PET-MAD-S 1.6 (machine-learned potential) run on V4Ta (R-3m) finished: bulk modulus B0 = 149 GPa
r2SCAN run on LuAlTa2O8 (Imm2) finished: formation energy from the elements = -3.29 eV atom⁻¹
PBEsol run on Cd6Se5S (P31m) finished: highest phonon frequency at q = 0 for the cell used in the calculation = 264.7 cm-1, mixing energy relative to CdS and CdSe in the P63mc structure = 1.689 meV atom⁻¹
HSE06 run on InBiO4 (C2/c) finished: calculated minimum direct energy gap = 1.126 eV
r2SCAN run on Ga3AlP2As2 (Pmm2), at 1 GPa finished: distance from gallium to the furthest atom in its first coordination sphere = 2.428 Å, (V − V0)/V0 = -1.200 %
HSE06 run on ordered BaS0.25Se0.75 (P4/mmm) finished: frequency of the lowest Γ-point optical mode (negative values denote imaginary frequencies) = 40.57 cm-1
HISS run on AuCuIn2O4 (P-6m2), 4 GPa (remark: without LO-TO splitting) finished: ω_max(Γ) = 764 cm-1
PBEsol run on MgCdZnSe3 (P1) finished: a = 7.182 Å, cell parameter along the b axis = 7.195 Å, c lattice constant = 7.210 Å, D_calc = 4.780 g/cm3, mean nearest-neighbour (NN) spacing = 2.494 Å